Compound; Symmetry; Case; Functional; Remark; Result
ordered Cd₀.₅Zn₀.₅As₂; Pc; -; r²SCAN+rVV10; -; magnetic moment per atom 0.00 μB per atom
COsSb₂Th₄; P-3m1; -; DFT (r2SCAN); -; "mass density 10.48 g cm⁻³; E_compound − E_competing phases 109 meV atom⁻¹; cohesive energy 6.23 eV/atom; electronic density of states at the Fermi level N(EF) 0.46 per eV per atom"
ordered Hf₀.₅Zr₀.₅Al₃; I4mm; spin-orbit: if heavy; the Boltzmann equation for a metal (on r²SCAN's electron-phonon coupling, with PBEsol's spin-orbit correction); -; "r2SCAN electron-phonon resistivity at 300 K, SOC-corrected where applicable 11.09 μΩ-cm; ρph(300 K) along the best-conducting direction (r2SCAN, SOC-corrected where applicable) 9.23 μΩ-cm; maximum-to-minimum directional resistivity ratio from r2SCAN with any spin-orbit coupling correction 2.01; electron MFP at 300 K (r²SCAN, incl. SOC correction if any) 17.7 nm; Drude relaxation time at 300 K (r2SCAN, with any spin-orbit correction) 21.5 fs; r2SCAN square-wire resistivity ρ (w = 8 nm, T = 300 K, any SOC correction included) 28.2 μΩ-cm"
Ge₁₁S₁₄; Amm2; -; r²SCAN+D4; -; ΔEf -0.31 eV/atom
LuHf3C4; Cmmm; -; DFT (r2SCAN); -; "majority-minus-minority spin polarisation of the current 0.00 %; minimum directional plasma frequency 5.12 eV; maximum plasma frequency over all directions 5.25 eV; bulk resistivity times mean free path, ρ0λ 13.2 10⁻¹⁶ Ω m²; ρλ along the best axis 13.2 10⁻¹⁶ Ω m²; (ρλ)_max (worst axis) 13.3 10⁻¹⁶ Ω m²"
Zn2Ti3O8; P-1; gap: G0W0, wavelength: 589, thickness: 500; r²SCAN with independent particles and G0W0's gap; -; "difference in optical absorption threshold between polarizations 0.05 eV; absorption coefficient at 589 nm 0.00 per μm; photovoltaic efficiency limit for an absorber thickness of 500 nm 0.0 %; independent-particle electronic dielectric constant 4.65; Abbe's number 28.9"
As₄B₂Ge₂O₁₃; Pba2; -; hybrid DFT (HSE06); -; "high-frequency relative permittivity 2.55; frequency of the lowest Γ-point optical mode 11 cm^-1; highest zone-centre phonon wavenumber with the longitudinal-optical (LO) correction 1437 cm^-1"
NaAlSi6O(CN2)4N6; P1; (10-1) surface; DFT (r2SCAN); -; E_surf 1.17 J m⁻²
manganese scandium oxide Mn₃ScO₆; Ia-3; -; r²SCAN, with HSE06's ε∞; -; total (electronic + ionic) dielectric constant 14.9
Ag₂CdSiTe₄; I-42m; temperature: 300, bands: hse06, carriers: holes, doping: 19; strained cells' levels (r²SCAN, without spin-orbit coupling); -; hole deformation potential 2.5 eV
Cu₃GaHgSiTe₈Zn₂; P-4; -; hybrid DFT (HSE06); -; ΔEf -0.37 eV/atom
Hf3NiGe3; C2/m; -; DFT (r2SCAN); -; "modulus of rigidity (G) 80 GPa; E 205 GPa"
lithium magnesium bromide LiMgBr₃; R-3; -; r²SCAN+rVV10; -; ΔEf -1.70 eV/atom
intermetallic OsIr₃Al₄; R-3m; -; DFT (r2SCAN); -; average volume per atom 13.4 A^3/atom
Cd₄S₂SeTe; I-42m; -; an optimally tuned hybrid with spin-orbit coupling; -; calculated band gap Eg 1.96 eV
GeNi₆O₈; Fm-3m; temperature: 300; Boltzmann equation in PET-OMat, on a structure that the potential relaxed and DFT didn't; -; "mean phonon thermal conductivity κph at 300 K from the Peierls-Boltzmann equation with a learned interatomic potential 10.98 W/(m·K); lattice contribution to the thermal conductivity at 300 K, maximum over all directions (Boltzmann transport, machine-learnt potential) 10.98 W/(m·K); phonon thermal conductivity κph in the direction where it is lowest, from the Boltzmann equation with an ML potential at 300 K 10.98 W/(m·K); lattice thermal conductivity anisotropy ratio κ_max/κ_min at 300 K (BTE, machine-learned potential) 1.00; isotopically pure mean κL at 300 K (MLIP, BTE) 11.15 W/(m·K); average fractional linewidth Γ/ω at T = 300 K from the phonon BTE with an ML potential 2.34 %"
TeSeO4; P42/m; -; QSGW with the vertex; -; "quasiparticle band gap from QSGW including vertex corrections 6.16 eV; minimum vertical gap Eg,dir at the vertex-corrected QSGW level 6.22 eV"
nickel germanide Ni₃Ge₂; Pmma; -; DFT (r2SCAN); -; bulk modulus K 176 GPa
potassium yttrium telluride KYTe₂; R-3m; -; DFT (r2SCAN); -; average volume per atom 35.7 A^3/atom
AlGe₂Pt₅Si₂Ti₅; I-4m2; (101) surface; DFT (r2SCAN); -; E_surf 2.03 J m⁻²
intermetallic BaLa₂Mn₃Sn₃; P4/nmm; -; DFT (r2SCAN); -; ΔEf -0.56 eV/atom
K2MgSb; Cmcm; -; DFT (r2SCAN); the magnetic order is undecided; "maximum local magnetic moment 0.11 μ_B; μ0M 0.07 T; unsigned degree of spin polarisation at EF 87 %"
AsGaSi₂Te₆; R3; temperature: 600, bands: hse06, carriers: holes, doping: 19; AMSET without the carriers' screening of phonons (r²SCAN's bands fitted to HSE06's, with spin-orbit coupling); -; "AMSET thermopower at 600 K for 10¹⁹ cm⁻³ hole doping 453 uV/K; AMSET-calculated p-type power factor maximized over carrier concentration at 600 K 15.2 μW/(cm K²); p-type PF_max (AMSET, best axis, 600 K) 18.2 μW/(cm K²); AMSET p-type PF_best/PF_worst at 600 K and the optimal doping for the best axis 1.9; ZT_max (p-type, T = 600 K, κph assumed) 0.71"
Rb2BrCl5; Pmc21; -; hybrid DFT (HSE06); -; calculated band gap Eg 3.71 eV